Computed values

Ti2CuPdAl2 in C2/m | PBEsol | average volume per atom: 14.8 Å^3/atom
CoMo2Nb3 in P4/mmm | PBEsol | B_0: 225 GPa